Calculated properties

1. NbPdPt in Cmcm: DFT-r2SCAN imaginary part of the interband dielectric function at 3 eV 24, imaginary part of the interband dielectric function at 5 eV 11
2. YPdZn4 in F-43m: DFT-r2SCAN imaginary part of the interband dielectric function at 3 eV 10, imaginary part of the interband dielectric function at 5 eV 7.1
3. Zr2AuGa3 in Fmmm: DFT-r2SCAN imaginary part of the interband dielectric function at 3 eV 19, imaginary part of the interband dielectric function at 5 eV 11
4. Hf3Cu2Ge3 in Cmcm: DFT-r2SCAN imaginary part of the interband dielectric function at 0.5 eV 37, imaginary part of the interband dielectric function at 0.75 eV 29, imaginary part of the interband dielectric function at 1 eV 30, imaginary part of the interband dielectric function at 1.25 eV 29, imaginary part of the interband dielectric function at 1.5 eV 23, imaginary part of the interband dielectric function at 2 eV 20
5. Ag2Zn2Sn in P4/mbm: DFT-r2SCAN imaginary part of the interband dielectric function at 3 eV 7.0, imaginary part of the interband dielectric function at 5 eV 2.5
6. Pd12CuZn3 in P4/mmm: DFT-r2SCAN imaginary part of the interband dielectric function at 3 eV 9.2, imaginary part of the interband dielectric function at 5 eV 5.8
7. ScTa2Ru2 in Cmcm: DFT-r2SCAN imaginary part of the interband dielectric function at 0.5 eV 55, imaginary part of the interband dielectric function at 0.75 eV 34, imaginary part of the interband dielectric function at 1 eV 35, imaginary part of the interband dielectric function at 1.25 eV 31, imaginary part of the interband dielectric function at 1.5 eV 28, imaginary part of the interband dielectric function at 2 eV 28
8. ScCoAl3 in Pnma: DFT-r2SCAN imaginary part of the interband dielectric function at 0.5 eV 65, imaginary part of the interband dielectric function at 0.75 eV 57, imaginary part of the interband dielectric function at 1 eV 37, imaginary part of the interband dielectric function at 1.25 eV 26, imaginary part of the interband dielectric function at 1.5 eV 15, imaginary part of the interband dielectric function at 2 eV 15